* Mo(CH3)F5* → MoF5* + CH3* on Mo(321): rev-vdW-DF2 (remark: this method puts whole depositions too far uphill) surface reaction energy ΔE, each adsorbate in its own cell -1.62 eV
* surface reaction CH2OH* → HCHO* + H* on the Si-terminated IrSi(011) surface (axes b < a < c): rev-vdW-DF2 (remark: not checked against measurements) surface reaction energy ΔE, each adsorbate in its own cell -0.67 eV
* conversion of Sc(CH3CH(CH2)CH3)I2 + H to ScI2 + CH3CH(CH3)CH3 (all species adsorbed) on the Al/Sc termination of Al3Sc(111): optB88-vdW//rev-vdW-DF2 (remark: this method puts whole depositions too far uphill) surface reaction energy ΔE, each adsorbate in its own cell 0.11 eV
* N(CH3)2* + SiBr2* formation from SiBr2N(CH3)2* on the (210) plane of TiSi with a terminating Si layer (unit cell edges b < c < a): optB88-vdW//rev-vdW-DF2 (remark: not checked against measurements) surface reaction energy ΔE, each adsorbate in its own cell 0.27 eV
* H-containing amorphous SiOCN (11 at.% H, simulated as Si40O40N18C10H14), reaction Si-O + H2O → Si-OH + H-O of one molecule with one Si-O bond, local environment of one typical 1.66 Å bond: 2 O, 1 N and 1 C around the attacked Si, 2 Si around the departing O, with a 120° bond angle at the latter: r2SCAN+rVV10 (remark: this method missed its lab check on reaction energies; the glass is a bond-switching model; the attacked bond doesn't fully break) net reaction energy E_rxn (reference: molecule in vacuum and empty glass matrix, negative values favorable) 0.97 eV
* the reaction Ru(CH2CHCHCH2)* → Ru* + CH2CHCHCH2* on Ru(10-11): rev-vdW-DF2 (remark: this method puts whole depositions too far uphill) surface reaction energy ΔE, each adsorbate in its own cell -0.16 eV
* reaction dmap* → CH3N(CH2)CH2CH(CH3)O* + H* on Ni-terminated δ-Ni2Si(100) (axes b < a < c), dmap: 1-dimethylamino-2-propoxide: RPBE//rev-vdW-DF2 (remark: not checked against measurements) surface reaction energy ΔE, each adsorbate in its own cell 0.53 eV
* clean GaN(10-10) surface, etch step *NH2 + *NH → *N + NH3(g) (NH3 forming from NH2 and a neighbouring NH; once the site has reacted with 3 HF), 0.99 nm² slab model: rev-vdW-DF2//r2SCAN+rVV10 (remark: not checked against measurements; may include halogens' moves to other cations; other bonds change too; the initial surface may have a lower form) reaction energy (to the separated products, at the best site found) 2.39 eV
* reaction CO2* → CO* + O* on Ru/Si-terminated CsCl-type RuSi(110): RPBE//rev-vdW-DF2 (remark: not checked against measurements) surface reaction energy ΔE, each adsorbate in its own cell -0.53 eV
* stepped silicon (001)-(2×1) surface, nonrebonded SB edge structure, all other surface sites capped by H, reaction CH3* + H* → CH4(g) (recombinative desorption) at two neighbouring atoms of a step's edge (Si-CH3 and Ge-H), lateral cell area of 4.73 nm²: RPBE//r2SCAN+rVV10 (remark: not checked against measurements; a state with two lone dangling bonds may have a lower, spin-polarized form; its electronic state is in doubt) energy change of reaction, final state = separated products 1.11 eV, reaction energy to the adsorbed products, before desorption 1.21 eV, E_des of the gaseous product -0.10 eV
* reaction Me-amd* → CH3NC(CH3)NCH2* + H* on Rh(111), Me-amd: N,N'-dimethylacetamidinate: r2SCAN+rVV10//rev-vdW-DF2 (remark: not checked against measurements; the slab's lower magnetic state isn't used) surface reaction energy ΔE, each adsorbate in its own cell -0.46 eV
* porous OSG (SiCOH) with CH3/Si = 2/3 (Si27C18O45H54 cell), reaction Si-CH3 + HCl → Si-Cl + CH4 of one molecule with one Si-CH3 bond, a single typical 1.83 Å bond between the attacked Si (bound to 3 O, 1 C) and the leaving C (bound to 3 H, 1 Si, angles to the bond 110°, 110°, 112°): r2SCAN+rVV10 (remark: this method missed its lab check on reaction energies; the glass is a bond-switching model) reaction energy E_rxn (w.r.t. the isolated molecule and bare glass, by-product outgassed, negative if downhill) -1.02 eV
* reaction cyclo[C(CH2CH3)CH2CH2CHCH]* → EtCpH* + H* on Ir(211), EtCpH: 1-ethylcyclopentadiene: optB88-vdW//rev-vdW-DF2 (remark: not checked against measurements) surface reaction energy ΔE, each adsorbate in its own cell -0.69 eV
* bare W(110) surface, reaction OctSH → C8H17S* + H* (by S-H scission; OctSH = 1-octanethiol), slab cell with a surface area of 1.48 nm²: optB88-vdW//r2SCAN+rVV10 (remark: not checked against measurements) reaction energy from the separated reactants to the adsorbed products -3.72 eV
* amorphous WO3, OH coverage 4.1 nm⁻² (native WOx model), reaction Ru(tmm)(CO)3 → Ru(tmm)(CO)2* + CO (Ru(tmm)(CO)3 = tricarbonyl(trimethylenemethane)ruthenium) at a full inhibitor layer of acetic acid (bound by AcOH + OH* → C2H3O2* + H2O; 3.4 per nm²), less one molecule per cell,, slab cell with a surface area of 1.46 nm²: optB88-vdW//r2SCAN+rVV10 (remark: not checked against measurements; one patch of a glass that a learned potential made; the separated products may be too high) reaction energy to the fully separated products, referenced to the separated reactants 0.72 eV
* Si3H8(ads) → SiH3SiH2(ads) + SiH3(ads) on Mo3Si(110) with Si termination: rev-vdW-DF2 (remark: not checked against measurements; an adsorbate has partly split) surface reaction energy ΔE, each adsorbate in its own cell -1.11 eV